DFT results

CuGeAsSe [R3m]
functional: r²SCAN+SOC
electronic density of states near the Fermi level (within about 0.2 eV): 0.129 states/eV per atom

cesium thallium zinc antimonide (CsTlZn2Sb2) [P-3m1, No. 164], (11-20)-oriented surface, 6.8 Å film
functional: DFT-LDA
remark: doubtful: it includes the strain energy of another functional's geometry
E_surf: 0.44 J m-2

Mn5Fe2Ni3 [P4/mmm], (110) surface, 6.0 Å film
functional: DFT (PBEsol)
remark: doubtful
electron work function: 4.80 eV

K4FeOsRu2O12 [R3m, No. 160]
functional: r2SCAN meta-GGA
volume: 11.9 Å3/atom

PbSn2Te3 [Immm], (010) surface, 12.7 Å film
functional: HSE06 hybrid DFT
calculated smallest valence-to-conduction band gap at the same k-point: 1.011 eV

Sc2AuGa3 intermetallic [P3m1, No. 156]
functional: r²SCAN+SOC
electronic density of states near the Fermi level (within about 0.4 eV): 0.264 states/eV per atom

tin(IV) oxide (SnO2) [Pnma, No. 62], (100)-oriented surface, 9.2 Å film
functional: r2SCAN meta-GGA
EA: 6.36 eV
lab value: SnO2 (P42/mnm): electron affinity 4.3 eV

HfZr3CN3 [P4mm, No. 99]
functional: PET-OMat-S (machine-learned potential)
polycrystalline shear modulus in the Voigt-Reuss-Hill approximation: 146.7 GPa
Hill Young's modulus EH: 364.0 GPa
c11: 424.1 GPa
c12: 173.2 GPa
c13: 107.0 GPa
c33: 480.4 GPa

potassium vanadium bromide (K2VBr6) [Fm-3m, No. 225], (111)-oriented surface, 5.9 Å film
functional: DFT (PBEsol)
electronic density of states near the Fermi level (within about 0.2 eV): 0.726 states/eV per atom
degree of spin polarisation around EF: 100 %
maximum site-projected spin moment: 1.053 Bohr magnetons

TaNb15 intermetallic [Cmmm, No. 65], neutral Nb vacancy (VNb) (site 4 of 7), 32-atom cell
functional: HSE06 hybrid DFT
electronic density of states near the Fermi level (within about 0.4 eV): 1.137 states/eV per atom

YbPdPb [P-62m], Au substituting for Pd (next to 3 Pb and 6 Yb), 11.1% Au
functional: r2SCAN meta-GGA
a-axis length: 7.868 Å
unit-cell edge length c: 3.842 Å
average distance from the dopant site to its 9 nearest neighbors: 3.057 Å
change in cell volume per atom: 0.916 %

Sn2SiGe2 [Cm, No. 8]
functional: PET-MAD-S 1.6 (machine-learned potential)
polycrystalline shear modulus in the Voigt-Reuss-Hill approximation: 30.97 GPa
Hill Young's modulus EH: 78.06 GPa
Poisson's ratio (Voigt–Reuss–Hill average): 0.260
hardness (Vickers, empirical estimate): 4.676 GPa